Calculated properties

CdZn3Te4 in P-4m2, neutral H interstitial, 32-atom cell by DFT (r2SCAN) => maximum displacement of a host atom from its unrelaxed position 0.513 Å